Formula & Symmetry & Case & Theory & Remark & Formation energy from the elements [eV atom⁻¹] & measured \\
\hline
SnVS$_3$Se & P3m1 & - & PBE+D3(BJ) & - & -0.57 & - \\
Al$_6$Co$_5$Rh & P4/mmm & - & MACE-MPA-0 (machine-learned potential) & - & -0.68 & - \\
NbZrSr$_2$O$_6$ & P4/mmm & - & DFT (LDA) & doubtful: it includes the strain energy of another functional's geometry & -3.40 & - \\
NbMoC & P4/nmm & - & DFT (r2SCAN) & - & -0.48 & - \\
Cr$_4$YGe$_2$ & P4$_2$/mnm & - & DFT-PBE & - & -0.10 & - \\
Ti$_2$WHf$_3$N$_6$ & C2/m & - & DFT-PBEsol & - & -1.64 & - \\
CaCdSn6S8 & P-42m & - & DFT-PBE & - & -0.42 & - \\
MnP$_2$FeO$_6$ & R3 & - & DFT-PBE & - & -1.56 & - \\
Al$_2$RuRh & P4/mmm & - & DFT-PBE & - & -0.90 & - \\
AgInSi$_2$O$_6$ & I$\bar{4}$2m & - & MACE-MPA-0 (machine-learned potential) & - & -1.79 & - \\
Fe6ZnSi & P2/m & - & TPSS & doubtful: it includes the strain energy of another functional's geometry & -0.04 & - \\
ZrCa$_2$TeO$_6$ & C2/m & - & DFT-PBEsol & doubtful: it includes the strain energy of another functional's geometry & -2.55 & - \\
NbHfCN & C2 & - & DFT (r2SCAN) & - & -1.27 & - \\
Ta3NbC2 & P21/m & - & MACE-MPA-0 (machine-learned potential) & - & -0.61 & - \\
germanium(II) selenide & Cmcm & - & DFT (LDA) & - & -0.21 & GeSe (Pnma): formation enthalpy = -50.3 kJ/mol (298.15 K) \\
CoAgAl & F-43m & - & DFT (r2SCAN) & not the ground state & 0.52 & - \\
IrCaO$_2$S & P4/mmm & - & SCAN & doubtful: it includes the strain energy of another functional's geometry & -1.20 & - \\
ZnSnSSe & - & 2D sheet & SCAN & doubtful: it includes the strain energy of another functional's geometry & -0.38 & - \\
BSi$_2$N & Pmm2 & - & PBE+D3 & doubtful: it includes the strain energy of another functional's geometry & -0.02 & - \\
niobium(IV) oxide & I4$_1$/a & - & MACE-MPA-0 (machine-learned potential) & - & -2.61 & NbO2 (deformed rutile, I41/a): formation enthalpy = -190.4 kcal/mol (298.15 K, third-law analysis of data at 1673-1823 K, H2 reduction equilibrium) \\
W$_2$VTa$_3$N$_6$ & Pmm2 & - & DFT-PBEsol & - & -1.03 & - \\
Cs$_2$TeBrF$_6$ & Fm$\bar{3}$m & - & DFT (r2SCAN) & - & -2.26 & - \\
PbZnSeTe & R3m & - & DFT-PBE & - & -0.40 & - \\
VSiC$_2$ & P3m1 & - & AM05 & - & 0.03 & - \\